DFT results

cubic Laves phase Au₂Bi by PBEsol => density of states within about 0.2 eV of the Fermi level 0.224 states/eV per atom
SiC (P63/mmc), -2% uniaxial strain along [11-20] by r2SCAN => density of states within about 0.2 eV of the Fermi level 0.103 states/eV per atom
InCoO₃ (#194) by PBEsol => density of states within about 0.2 eV of the Fermi level 0.608 states/eV per atom, spin polarisation near the Fermi level -81.27 %, largest spin moment on one atom 1.421 μB
TiWVN3 (Imm2) by AM05 => density of states within about 0.2 eV of the Fermi level 0.604 states/eV per atom
AuCuIn (P63/mmc) by PBEsol => density of states within about 0.2 eV of the Fermi level 0.187 states/eV per atom
SbTaSe₄ (#187), -2% biaxial strain in the (0001) plane by PBE+D3(BJ) => density of states within about 0.2 eV of the Fermi level 0.618 states/eV per atom, energy relative to the unstrained cell 9.666 meV/atom, mean in-plane stress, positive in tension -3.378 GPa
Sc2GaAl (Cmmm), +2.4% biaxial strain in the (100) plane, other dimensions held by optB86b-vdW => density of states within about 0.2 eV of the Fermi level 0.675 states/eV per atom, mean Fermi velocity 3.087 10⁵ m/s
Ni2B (I4/mcm), +2% biaxial strain in the (100) plane, other dimensions held by PBE => density of states within about 0.2 eV of the Fermi level 0.646 states/eV per atom, energy relative to the unstrained cell 11.56 meV/atom
In2Cu (P-3m1) by MS2 => density of states within about 0.2 eV of the Fermi level 0.341 states/eV per atom, mean Fermi velocity 11.29 10⁵ m/s
GePb₃C₃Sn (#6), +1% biaxial strain in the (100) plane by PBEsol => density of states within about 0.2 eV of the Fermi level 0.181 states/eV per atom, energy relative to the unstrained cell 1.877 meV/atom, mean in-plane stress, positive in tension 1.555 GPa
IrPt2NiSi4 (Pm), -0.5% biaxial strain in the (010) plane by PBE => density of states within about 0.2 eV of the Fermi level 0.247 states/eV per atom
A15 Ta₃Ge by revTPSS => density of states within about 0.2 eV of the Fermi level 1.075 states/eV per atom